When an In atom (bonded to 6 O; 3.90 Å from the defect) at interstitial H (charge -1; as H on metal; nearest metals Zn at 1.6 Å, Zn at 2.0 Å, Ga at 2.5 Å, In at 3.2 Å and In at 3.2 Å) in In-Ga-Zn oxide (amorphous, 4:2:3 metal atomic ratio) is calculated with r2SCAN (remark: such values missed their lab check, which had only other elements; a learned potential made the glass; usually not the lowest form at this charge), the C_Q(¹¹⁵In) is -253 MHz and the electric field gradient asymmetry parameter is 0.20.